ordered Ge₀.₅Si₂.₅N₄ [Pm], -3% biaxial strain in the (010) plane, other dimensions held / rev-vdW-DF2 / average electron effective mass 0.50 m₀
ZnSnMg₆Se₈ [C2/m], -3% biaxial strain in the (001) plane / DFT (PBE) (remark: doubtful: the gap is so narrow that the bands may be inverted) / average electron effective mass 0.29 m₀